1. solid Fe(C7H9O)(C5H5) (C7H9O has SMILES CC(O)c1cc[cH-]c1), molecular crystal, space group I41cd, 8 formula units per primitive cell: rev-vdW-DF2 d_avg(Fe–C) 2.037 Å, shortest non-bonded O...H distance between molecules 1.64 Å, shortest non-bonded C...H distance between molecules 2.56 Å, minimum intermolecular O–O distance 2.65 Å
2. a-Al2O3 on a-InGaZn4O7, O vacancy (charge +2; 1.4 Å into the amorphous InGaZn4O7 from the interface; nearest its centre are O at 2.1 Å, In at 2.3 Å and In at 2.4 Å) in a stack: PBEsol on HSE06 geometries (remark: atoms' shifts narrowly missed their lab check; one small model of the interface) initial-state O 1s BE with the defect minus that without it, for one atom 2.1 Å from the defect center 0.78 eV, initial-state In 3d BE with the defect minus that without it, for one atom 2.3 Å from the defect center 0.67 eV, initial-state In 3d BE with the defect minus that without it, for one atom 2.4 Å from the defect center 0.58 eV, defect-induced ΔE_B(Zn 2p) (initial state, one atom 2.6 Å from the defect center, lower of 2 distinct values there) 0.90 eV, initial-state Zn 2p BE shift due to the defect for the atom with the higher of 2 distinct values 2.6 Å from its center 1.17 eV, initial-state O 1s BE with the defect minus that without it, for one atom 2.6 Å from the defect center 1.00 eV
3. ordered Hf0.5Zr0.5O2 (Pc, No. 7), C on the O site adjacent to Si on the Hf site, polar orthorhombic phase, Hf and Zr in alternate (001) planes, charge +1, spin 1/2, on the O site with 2 Hf and 1 Zr at a mean 2.11 Å, about C1 symmetry, nucleus: Hf with 7 O at 2.09 to 2.24 Å, 3.11 Å from the atom with the most spin: DD-PBE0 on HSE06 geometries N↑ − N↓ in the atom's Voronoi cell 0.009 electrons
4. amorphous indium-zinc oxide (1:5 In:Zn), Zn atom (bonded to 4 O; 3.16 Å from the defect) at interstitial H (charge +1; as a hydroxyl; nearest metals Zn at 2.2 Å, Zn at 2.4 Å, Zn at 2.4 Å, Zn at 2.7 Å and In at 2.7 Å): r2SCAN (remark: not checked against measurements; a learned potential made the glass; includes a lasting rearrangement of the glass; without the cell's charged background, about 0.2 eV higher per unit of positive charge; with the core hole its sign may differ) initial-state contribution to the Zn 1s binding energy shift from the average over Zn atoms in the defect-free film -0.14 eV, defect-induced initial-state shift in the Zn 1s binding energy of the same atom 0.12 eV
5. reaction TaH3(cyclo[CCHCHCHCH])(Cp)* → TaH3(Cp)* + cyclo[CCHCHCHCH]* on N-terminated ε-TaN(10-11): harmonic transition-state theory on rev-vdW-DF2 (remark: this method missed its lab check on barriers; an adsorbate's ring lies on the surface, and has nearly left its metal; the saddle has no imaginary mode on a rigid slab; the barrier may be too low, as DFT didn't follow the whole path) lg(k_fwd/s⁻¹) at 200 °C 0.0, lg(k_fwd/s⁻¹) at 300 °C 2.5, lg(k_fwd/s⁻¹) at 400 °C 4.2
6. In4AsP3 (P-43m), interstitial Au, an ordered alloy: DD-RSH-CAM closest gold–phosphorus distance, charge state +1 2.48 Å
7. InAlP2 (P-4m2) with Be on 3.12% of the In sites (3.4×10²⁰ cm⁻³), ordered alloy, periodic array of neutral dopants, at the undoped r2SCAN lattice: r2SCAN (remark: not checked against measurements) mean Δa/a_0 (free cell) -0.244 %, relative c-axis expansion expected on cell optimization -0.115 %, strain normal to the c axis if the cell were allowed to relax -0.308 %, linear lattice dilation per unit dopant density -7.17 Å^3, theoretical strain-only band gap change ΔE_g on doping -0.019 eV
8. aqueous cleavage of the Si-O bond of Si(OH)3-OAs(OH)2 (a cluster model of arsenic-doped oxide) by H3PO4 with H3O⁺, 3 further explicit waters, etchant at 1 mol/L, its parts already together, associative path: ωB97M-V/SMD//B3LYP-D4 (remark: this method missed its lab check) electronic energy of the first transition state (Si–O bond formation with hydrogen transfer) with respect to the isolated reactants -29.9 kJ mol⁻¹, E_elec rel. to isolated reactants (INT, adduct) -48.1 kJ mol⁻¹, electronic energy change from the separated reactants to the second transition state, in which the Si–O bond is cleaved and 2 H transfers take place -14.8 kJ mol⁻¹, E_el(product complex) − E_el(separated reactants) -61.7 kJ mol⁻¹